DFT results

Task: estimate the r²SCAN+D3(BJ) result for Sn4S5Se3 (space group Cm) (ordering with Cm symmetry, 33% of pairs unlike) (remark: doubtful: it includes the strain energy of another functional's geometry).
Answer: enthalpy of formation -0.53 eV atom⁻¹

Q: What does HSE06@PBE give for In3GaO6 (space group R3) (+1.2% uniaxial strain along [0001])?
A: The calculated direct band gap is 2.693 eV.

Task: estimate the SevenNet-0+D3(BJ) (machine-learned potential) result for magnesium metaniobate (MgNb2O6) (space group P2/c).
Answer: Hill shear modulus 46.20 GPa, aggregate Young's modulus Y (VRH) 118.5 GPa, configurational energy (Pbcn ordering taken as zero) 77.92 meV atom⁻¹, Poisson's ratio (Voigt–Reuss–Hill average) 0.282, longitudinal sound velocity vl (polycrystalline) 5.619 km s⁻¹ and shear sound speed (polycrystalline) 3.095 km s⁻¹

Task: estimate the SevenNet-l3i5 (machine-learned potential) result for CoAgSb4 (space group P2_1/c) (remark: without LO-TO splitting).
Answer: maximum zone-center phonon frequency (no LO-TO splitting) 234 cm^-1

Task: estimate the PBE result for HfTi3AlN3 (space group P-3m1) (uniaxial [0001] strain of -1%).
Answer: E(ε) − E(0) 1.193 meV atom⁻¹ and tension-positive uniaxial stress -3.097 GPa

Task: estimate the r²SCAN result for Li6O2ClBr (space group P4/mmm) (-2% (001) biaxial strain).
Answer: lowest zone-center optical phonon frequency (negative if imaginary) 120.1 cm^-1

Task: estimate the LDA result for Li2AgPb (space group F-43m).
Answer: B0 54 GPa

Task: estimate the PET-OMat-S (machine-learned potential) result for Mo3Co8Al (space group R3m).
Answer: lowest zone-center optical phonon frequency (negative if imaginary) -46.91 cm^-1

Q: What does PBEsol give for a sheet of HfVSe4 (+1% uniaxial strain along a shortest lattice vector, other dimensions held)?
A: The vacuum work function is 5.38 eV.

Q: What does LDA give for K2MnCoF6 (space group P4/mmm) (+2.4% strain along the [100] axis, no transverse cell relaxation) (remark: not the ground state)?
A: The density of states within about 0.2 eV of the Fermi energy is 0.571 states/eV per atom, the DOS spin polarization near EF is -71.99 % and the largest local spin magnetic moment μ_spin is 4.435 Bohr magnetons.

Q: What does PBEsol give for TiWCP (space group R3m) (+1.2% (10-10) biaxial strain)?
A: The cell volume per atom is 12.6 A^3/atom.

Task: estimate the PBE result for In3Li5O4 (space group Pm).
Answer: enthalpy of formation -1.22 eV atom⁻¹

Q: What does PBE give for ZrMoN2 (space group P-3m1)?
A: The cell volume per atom is 11.1 A^3/atom.

Q: What does SevenNet-l3i5 (machine-learned potential) give for Mg4ZrGeO8 (space group C2/m)?
A: The enthalpy of formation is -2.58 eV atom⁻¹.

Task: estimate the LDA result for Hf3Sn2Se6Te4 (space group P3m1).
Answer: density of states within about 0.4 eV of the Fermi energy 0.323 states/eV per atom

Task: estimate the GW (G₀W₀@PBE) result for Al2SeS (space group P-3m1).
Answer: calculated direct band gap 3.286 eV